At the PBEsol level, Rb2DyCuSe3 (space group R-3m) (remark: 4f levels left out) shows a theoretical least direct gap of 0.44 eV. According to r²SCAN+U, BaMo2O4 (space group P-1) has a theoretical least direct gap of 2.67 eV.